Relaxed structures from a DFT study of interstitial Ni at the perfect basal screw dislocation in GaN (P63mc)

They can include metastable forms and reference structures, such as a clean host or a free molecule. Learned potentials proposed many of the starting structures, and made any amorphous part.

The defect in the dipole's cell (Ga288N288Ni), relaxed in r2SCAN:
577
Lattice="16.6421 -15.5336 1.5917 16.5744 15.5336 -1.592 0 0 12.7345" pbc="T T T"
N 23.262 7.463 -0.685
Ga 10.361 8.086 -0.631
N 12.202 7.449 -0.478
Ga 21.425 8.106 -0.521
N 21.435 10.055 -0.494
Ga 12.216 10.653 -0.488
N 21.417 4.89 -0.422
Ga 12.214 5.498 -0.424
N 17.733 7.462 -0.414
Ga 15.894 8.092 -0.403
N 15.901 10.041 -0.4
Ga 17.738 10.684 -0.396
Ga 21.379 2.942 -0.295
N 15.895 4.864 -0.326
Ga 17.728 5.514 -0.341
N 17.738 12.633 -0.317
Ga 15.9 13.266 -0.287
N 12.201 2.259 -0.194
N 17.707 2.274 -0.171
Ga 15.878 2.915 -0.167
N 15.918 -0.321 0.117
N 21.379 -0.319 0.099
Ga 17.741 0.328 0.075
Ga 23.166 0.358 0.06
Ga 12.24 0.315 0.172
N 3.864 2.278 0.217
Ga 29.746 2.904 0.249
N 17.767 -2.903 0.303
Ga 15.927 -2.27 0.286
N 12.246 -2.92 0.386
Ga 21.445 -2.27 0.372
N 10.431 -0.325 0.375
Ga 10.415 -2.269 0.534
Ga 23.297 -4.866 0.63
N 23.273 -2.923 0.578
N 25.931 2.135 0.591
Ga 7.608 2.903 0.561
N 7.61 4.853 0.609
N 10.404 -5.498 0.662
Ga 26.038 5.503 0.674
N 27.007 -5.491 0.934
Ga 6.702 -4.843 0.942
N 9.426 7.441 0.942
Ga 24.196 8.093 0.891
N 6.694 -2.889 0.968
Ga 27.027 -2.334 1.019
N 27.081 -0.407 0.981
Ga 24.146 2.966 1.001
N 24.203 4.897 0.966
Ga 9.44 5.489 0.958
N 20.493 7.481 1.083
Ga 13.133 8.086 1.122
N 13.139 10.032 1.112
Ga 20.503 10.686 1.115
N 28.863 -2.937 1.207
Ga 4.858 -2.267 1.18
N 9.391 2.246 1.236
N 13.142 4.857 1.19
Ga 20.479 5.537 1.164
N 14.973 7.452 1.188
Ga 18.653 8.105 1.171
N 18.663 10.053 1.187
Ga 14.974 10.677 1.193
Ga 6.649 0.352 1.323
N 20.439 2.288 1.329
N 18.648 4.88 1.255
Ga 14.976 5.503 1.254
N 14.975 12.627 1.285
Ga 18.662 13.271 1.283
N 4.844 -0.317 1.399
Ga 28.844 0.309 1.428
N 14.963 2.269 1.444
Ga 13.13 2.91 1.387
Ga 18.619 2.93 1.396
N 32.545 -0.319 1.48
Ga 1.154 0.33 1.496
N 18.671 -0.312 1.691
N 24.082 -0.346 1.658
Ga 14.997 0.321 1.695
Ga 20.486 0.352 1.668
N 15.004 -13.266 1.755
Ga 18.684 -12.609 1.769
N 13.175 -0.325 1.78
N 28.793 2.255 1.825
Ga 4.796 2.929 1.847
N 18.697 -10.659 1.924
Ga 15.012 -10.033 1.943
N 15.008 -2.911 1.896
Ga 18.692 -2.262 1.885
N 13.175 -10.682 2.026
Ga 20.534 -10.018 2.003
N 15.004 -8.083 2.002
Ga 18.695 -7.434 2.009
N 18.699 -5.482 1.991
Ga 15.008 -4.86 1.992
N 20.537 -2.885 1.986
Ga 13.171 -2.274 1.951
Ga 9.447 0.318 1.958
Ga 25.789 0.475 2.007
N 6.592 2.244 2.028
N 20.532 -8.07 2.092
Ga 13.163 -7.451 2.075
N 13.17 -5.503 2.08
Ga 20.54 -4.842 2.057
Ga 26.996 2.953 2.091
N 9.464 -2.906 2.167
Ga 24.217 -2.251 2.171
N 26.986 4.881 2.232
Ga 6.662 5.492 2.189
N 9.461 -8.083 2.256
Ga 24.235 -7.44 2.294
N 24.242 -5.481 2.253
Ga 9.472 -4.856 2.267
N 7.633 -5.486 2.512
Ga 26.076 -4.828 2.515
Ga 7.643 -2.254 2.55
N 23.261 7.46 2.502
Ga 10.366 8.081 2.543
N 26.057 -2.856 2.594
N 23.137 2.418 2.61
N 10.384 4.848 2.589
Ga 23.25 5.505 2.587
N 12.204 7.445 2.703
Ga 21.424 8.102 2.666
N 21.434 10.054 2.69
Ga 12.206 10.684 2.693
N 3.924 -2.896 2.77
Ga 29.776 -2.27 2.834
N 7.691 -0.31 2.761
Ga 10.375 2.905 2.825
N 21.391 4.929 2.761
Ga 12.216 5.496 2.758
Ga 17.732 5.515 2.846
N 17.735 7.464 2.77
Ga 15.895 8.094 2.779
N 15.901 10.043 2.781
Ga 17.738 10.686 2.787
Ga 21.337 2.993 2.875
N 15.899 4.865 2.858
N 17.738 12.636 2.866
Ga 15.899 13.269 2.893
N 29.772 -0.319 3.009
Ga 3.906 0.342 3.038
N 12.2 2.259 2.988
N 17.719 2.28 3.021
Ga 15.886 2.916 3.021
N 2.085 -0.313 3.059
Ga 31.603 0.322 3.084
Ga 23.216 0.528 3.152
N 17.759 -13.257 3.338
N 15.929 -0.317 3.303
N 21.462 -0.274 3.3
Ga 17.757 0.333 3.266
Ga 15.927 -12.618 3.36
Ga 12.24 0.315 3.356
N 3.862 2.277 3.398
Ga 29.739 2.913 3.432
N 15.936 -10.668 3.521
Ga 17.772 -10.022 3.52
N 17.771 -2.898 3.487
Ga 15.931 -2.267 3.47
N 21.463 -10.655 3.594
Ga 12.25 -10.024 3.64
N 17.77 -8.072 3.594
Ga 15.929 -7.442 3.592
N 15.934 -5.492 3.585
Ga 17.773 -4.849 3.573
N 12.246 -2.921 3.57
Ga 21.486 -2.232 3.57
N 10.431 -0.326 3.558
N 12.237 -8.078 3.678
Ga 21.467 -7.434 3.694
N 21.476 -5.478 3.663
Ga 12.242 -4.868 3.678
Ga 10.414 -2.27 3.717
N 25.982 2.409 3.667
Ga 7.608 2.903 3.743
Ga 10.393 -7.451 3.838
N 10.402 -5.499 3.848
Ga 23.313 -4.828 3.824
N 23.322 -2.854 3.8
N 7.61 4.852 3.79
N 23.301 -8.087 3.862
Ga 26.022 5.483 3.87
N 27.017 -5.504 4.1
Ga 6.7 -4.843 4.126
Ga 9.44 5.488 4.14
N 9.43 7.44 4.124
Ga 24.195 8.091 4.076
N 6.692 -2.889 4.151
Ni 25.308 0.662 4.157
Ga 24.134 2.896 4.203
N 24.179 4.872 4.172
Ga 27.02 -2.175 4.265
N 20.495 7.481 4.276
Ga 13.134 8.084 4.299
N 13.141 10.031 4.284
Ga 20.504 10.686 4.299
N 28.851 -2.906 4.392
Ga 4.857 -2.267 4.362
N 9.39 2.245 4.419
N 13.144 4.855 4.372
N 18.654 4.88 4.444
Ga 14.977 5.502 4.437
Ga 20.485 5.537 4.367
N 14.974 7.452 4.37
Ga 18.655 8.105 4.357
N 18.663 10.053 4.369
Ga 14.977 10.677 4.374
Ga 6.647 0.352 4.505
N 20.472 2.3 4.529
N 14.984 12.625 4.469
Ga 18.663 13.271 4.466
N 4.842 -0.316 4.58
N 27.113 -0.289 4.619
N 14.964 2.268 4.627
Ga 13.132 2.909 4.569
Ga 18.64 2.929 4.592
N 32.543 -0.314 4.653
Ga 1.154 0.331 4.674
Ga 28.867 0.34 4.656
N 14.997 -13.262 4.936
Ga 18.681 -12.609 4.949
N 18.704 -0.306 4.875
Ga 14.999 0.32 4.876
Ga 20.533 0.36 4.863
N 13.176 -0.326 4.962
N 28.816 2.29 5.026
Ga 4.794 2.927 5.029
N 18.696 -10.659 5.105
Ga 15.011 -10.03 5.126
N 15.008 -2.91 5.077
Ga 13.17 -2.275 5.133
Ga 18.702 -2.258 5.065
Ga 9.445 0.317 5.14
N 13.174 -10.671 5.204
Ga 20.533 -10.019 5.183
N 15.006 -8.08 5.185
Ga 18.695 -7.435 5.19
N 18.702 -5.483 5.171
Ga 15.008 -4.859 5.175
Ga 20.543 -4.844 5.235
N 20.543 -2.888 5.155
N 6.59 2.244 5.21
N 20.534 -8.07 5.269
Ga 13.166 -7.446 5.262
N 13.171 -5.499 5.265
Ga 26.979 2.921 5.265
N 9.456 -8.091 5.444
N 24.247 -5.493 5.435
N 9.463 -2.906 5.351
Ga 24.309 -2.318 5.446
N 26.984 4.869 5.428
Ga 6.661 5.486 5.371
Ga 24.235 -7.449 5.473
Ga 9.47 -4.856 5.451
N 24.547 -0.436 5.476
N 7.632 -5.487 5.697
Ga 26.103 -4.885 5.691
Ga 7.642 -2.254 5.733
N 23.263 7.458 5.692
Ga 10.37 8.064 5.734
N 26.124 -2.962 5.798
N 10.385 4.846 5.772
Ga 23.261 5.504 5.773
N 7.689 -0.31 5.944
N 23.184 2.257 5.942
Ga 12.218 5.492 5.941
N 12.211 7.44 5.885
Ga 21.428 8.104 5.854
N 21.435 10.055 5.875
Ga 12.225 10.649 5.878
N 3.925 -2.896 5.953
Ga 29.787 -2.263 6.011
Ga 10.375 2.903 6.007
N 15.899 4.863 6.042
N 21.417 4.89 5.951
Ga 17.732 5.512 6.032
N 17.736 7.461 5.955
Ga 15.896 8.091 5.962
N 15.903 10.039 5.963
Ga 17.74 10.683 5.971
Ga 21.392 2.94 6.1
N 17.745 12.632 6.05
Ga 15.907 13.266 6.077
N 2.085 -0.312 6.239
N 29.832 -0.317 6.223
Ga 3.907 0.341 6.22
N 12.2 2.258 6.171
N 17.72 2.276 6.203
Ga 15.888 2.914 6.202
Ga 26.215 0.257 6.291
Ga 31.639 0.326 6.278
Ga 17.761 0.329 6.441
N 17.759 -13.256 6.519
Ga 15.927 -12.616 6.54
N 15.932 -0.319 6.482
N 21.468 -0.317 6.506
Ga 12.239 0.314 6.537
Ga 23.272 0.359 6.572
N 3.862 2.277 6.582
Ga 29.754 2.916 6.617
N 15.935 -10.667 6.703
Ga 17.772 -10.024 6.702
N 17.771 -2.901 6.663
Ga 15.932 -2.269 6.65
N 10.43 -0.326 6.741
N 21.46 -10.657 6.776
Ga 12.245 -10.034 6.825
N 17.771 -8.074 6.775
Ga 15.93 -7.442 6.775
N 15.934 -5.493 6.768
N 21.467 -5.494 6.844
Ga 17.773 -4.852 6.753
N 12.245 -2.922 6.753
Ga 21.477 -2.271 6.75
N 12.237 -8.084 6.862
Ga 21.462 -7.445 6.876
Ga 12.242 -4.868 6.862
Ga 10.413 -2.27 6.9
N 26.032 2.232 6.877
Ga 7.607 2.9 6.926
N 23.3 -8.094 7.043
Ga 10.393 -7.454 7.019
N 10.402 -5.5 7.031
Ga 23.309 -4.868 7.012
N 23.299 -2.921 6.991
N 7.609 4.849 6.974
Ga 26.045 5.494 7.051
N 27.027 -5.525 7.302
Ga 6.701 -4.843 7.31
N 6.693 -2.888 7.335
Ga 9.441 5.48 7.326
N 9.43 7.429 7.312
Ga 24.199 8.094 7.261
Ga 27.057 -2.326 7.438
Ga 24.219 2.903 7.403
N 24.214 4.856 7.353
Ga 4.857 -2.268 7.546
Ga 20.492 5.521 7.544
N 20.497 7.468 7.457
Ga 13.137 8.074 7.486
Ga 18.658 8.099 7.54
N 13.15 10.019 7.476
Ga 20.505 10.685 7.483
N 28.889 -2.942 7.582
N 9.391 2.245 7.602
N 13.143 4.853 7.557
N 18.657 4.874 7.628
Ga 14.977 5.499 7.621
N 14.977 7.447 7.554
N 18.665 10.048 7.554
Ga 14.985 10.668 7.56
Ga 6.647 0.351 7.689
N 20.458 2.275 7.72
N 14.997 12.615 7.655
Ga 18.665 13.27 7.652
N 27.16 -0.398 7.763
N 4.842 -0.316 7.764
N 32.566 -0.319 7.848
N 14.963 2.267 7.807
Ga 13.13 2.907 7.752
Ga 18.636 2.923 7.775
Ga 1.168 0.331 7.863
Ga 28.93 0.308 7.851
Ga 20.51 0.337 8.048
N 15.014 -13.258 8.125
Ga 18.68 -12.61 8.132
N 13.173 -0.327 8.143
N 18.686 -0.316 8.058
Ga 14.996 0.319 8.055
Ga 18.691 -2.267 8.247
N 28.831 2.256 8.211
Ga 4.794 2.925 8.213
N 18.694 -10.66 8.288
Ga 15.014 -10.03 8.311
N 15.007 -2.913 8.258
N 20.527 -2.904 8.338
Ga 13.17 -2.276 8.316
Ga 9.446 0.317 8.324
N 13.178 -10.67 8.395
Ga 20.532 -10.023 8.367
N 15.007 -8.081 8.369
Ga 13.165 -7.451 8.445
Ga 18.692 -7.439 8.374
N 13.17 -5.502 8.449
N 18.695 -5.49 8.355
Ga 15.007 -4.862 8.358
Ga 20.536 -4.857 8.418
N 24.331 -0.325 8.367
N 6.591 2.243 8.395
Ga 27.003 2.901 8.434
N 20.531 -8.075 8.454
N 9.464 -2.907 8.535
N 9.461 -8.088 8.631
N 24.241 -5.519 8.621
Ga 9.473 -4.857 8.635
Ga 24.258 -2.269 8.578
N 26.99 4.844 8.61
Ga 6.66 5.482 8.557
Ga 24.234 -7.468 8.659
N 7.634 -5.486 8.881
Ga 26.079 -4.895 8.872
Ga 7.643 -2.255 8.917
Ga 23.266 5.498 8.947
N 23.266 7.451 8.871
Ga 10.367 8.067 8.917
N 26.07 -2.953 8.965
N 10.384 4.845 8.959
Ga 21.429 8.099 9.034
N 3.927 -2.897 9.139
N 7.69 -0.311 9.128
N 23.199 2.249 9.089
N 21.423 4.881 9.131
Ga 12.216 5.492 9.125
N 12.208 7.44 9.071
N 17.736 7.459 9.138
Ga 15.896 8.088 9.147
N 21.436 10.05 9.058
Ga 12.221 10.644 9.061
Ga 29.806 -2.288 9.201
Ga 26.054 0.284 9.21
Ga 10.374 2.902 9.192
N 15.898 4.862 9.226
Ga 17.732 5.51 9.212
N 15.905 10.036 9.151
Ga 17.742 10.681 9.155
N 17.746 12.63 9.236
Ga 21.395 2.93 9.267
Ga 15.91 13.262 9.265
N 2.091 -0.314 9.43
N 29.852 -0.342 9.411
Ga 3.911 0.342 9.408
N 12.2 2.258 9.355
N 17.712 2.274 9.384
Ga 15.882 2.914 9.385
Ga 31.654 0.32 9.464
Ga 17.741 0.327 9.62
N 17.765 -13.257 9.707
Ga 15.934 -12.616 9.728
N 15.917 -0.322 9.663
N 21.434 -0.323 9.69
Ga 12.24 0.314 9.721
Ga 23.236 0.351 9.73
N 17.763 -2.907 9.846
Ga 15.925 -2.271 9.834
N 3.865 2.277 9.768
Ga 29.754 2.904 9.804
N 15.936 -10.667 9.89
Ga 17.773 -10.025 9.888
Ga 17.769 -4.856 9.937
N 12.246 -2.923 9.937
Ga 21.454 -2.278 9.929
N 10.43 -0.326 9.924
N 21.459 -10.659 9.961
Ga 12.25 -10.04 10.011
N 12.237 -8.09 10.048
N 17.769 -8.076 9.961
Ga 15.928 -7.445 9.96
N 15.93 -5.496 9.952
N 21.462 -5.498 10.028
Ga 12.243 -4.87 10.046
N 25.994 2.206 10.033
Ga 21.461 -7.449 10.06
N 23.284 -2.916 10.141
Ga 10.415 -2.27 10.084
Ga 7.609 2.902 10.112
N 23.297 -8.1 10.23
Ga 10.397 -7.454 10.206
N 10.403 -5.502 10.216
Ga 23.302 -4.868 10.182
N 7.61 4.852 10.161
Ga 26.044 5.475 10.233
Ga 24.202 8.091 10.44
N 27.019 -5.518 10.482
Ga 6.701 -4.843 10.494
N 6.693 -2.889 10.52
N 24.207 4.857 10.531
Ga 9.441 5.486 10.511
N 9.429 7.438 10.497
Ga 27.042 -2.337 10.572
Ga 24.193 2.909 10.568
N 20.496 7.467 10.637
Ga 4.858 -2.267 10.731
N 27.108 -0.396 10.69
N 13.141 4.856 10.742
Ga 20.49 5.52 10.72
N 14.974 7.449 10.739
Ga 13.134 8.076 10.671
Ga 18.657 8.099 10.723
N 13.144 10.022 10.661
N 18.666 10.048 10.739
Ga 14.98 10.669 10.743
Ga 20.505 10.686 10.665
N 28.875 -2.945 10.759
N 9.391 2.245 10.788
N 18.654 4.876 10.809
Ga 14.975 5.5 10.804
N 14.986 12.618 10.836
Ga 18.664 13.27 10.837
Ga 6.649 0.352 10.874
N 20.452 2.279 10.89
Ga 13.128 2.909 10.937
N 4.845 -0.317 10.951
N 32.565 -0.323 11.038
Ga 28.89 0.29 10.991
N 14.959 2.267 10.991
Ga 18.629 2.926 10.952
Ga 1.168 0.33 11.05
N 18.653 -0.32 11.234
Ga 14.994 0.319 11.241
Ga 20.465 0.34 11.215
N 15.014 -13.265 11.312
Ga 18.684 -12.61 11.319
N 13.172 -0.327 11.328
N 15.007 -2.913 11.445
Ga 18.681 -2.269 11.429
N 24.279 -0.34 11.425
N 28.806 2.235 11.39
Ga 4.796 2.928 11.398
N 18.696 -10.66 11.474
Ga 15.013 -10.034 11.497
N 18.691 -5.491 11.539
Ga 15.007 -4.863 11.543
N 20.516 -2.909 11.52
Ga 13.17 -2.275 11.5
Ga 9.447 0.318 11.508
N 13.176 -10.684 11.582
Ga 20.533 -10.022 11.552
N 15.005 -8.084 11.555
N 20.53 -8.075 11.64
Ga 13.163 -7.456 11.632
Ga 18.691 -7.44 11.558
N 13.169 -5.506 11.634
Ga 20.532 -4.86 11.602
N 6.592 2.244 11.58
Ga 26.978 2.847 11.618
N 9.465 -2.905 11.718
Ga 24.226 -2.296 11.736
Ga 6.662 5.49 11.743
N 9.464 -8.103 11.815
Ga 24.232 -7.462 11.841
N 24.236 -5.511 11.798
Ga 9.473 -4.854 11.817
N 26.971 4.795 11.8
N 7.636 -5.489 12.063
Ga 26.072 -4.882 12.051
N 26.057 -2.931 12.121
Ga 7.643 -2.253 12.101
Ga 26.04 0.175 12.132
N 10.384 4.847 12.142
Ga 23.257 5.516 12.123
N 23.19 2.266 12.235
N 3.926 -2.897 12.322
N 7.692 -0.31 12.312
Ga 29.791 -2.286 12.383
Ga 10.375 2.905 12.377
N 2.089 -0.314 12.616
N 29.811 -0.338 12.57
Ga 3.91 0.342 12.592
Ga 31.626 0.318 12.64
N 17.765 -13.257 12.891
Ga 15.935 -12.618 12.914
N 15.938 -10.669 13.074
N 21.461 -10.655 13.146
Ga 17.774 -10.024 13.073
N 17.77 -8.074 13.147
Ga 15.929 -7.444 13.144
N 15.933 -5.494 13.137
Ga 17.771 -4.854 13.123
Ga 12.238 -10.056 13.195
N 12.229 -8.102 13.231
Ga 21.459 -7.445 13.246
N 21.457 -5.495 13.215
Ga 12.243 -4.866 13.229
N 23.299 -8.088 13.418
Ga 10.396 -7.447 13.386
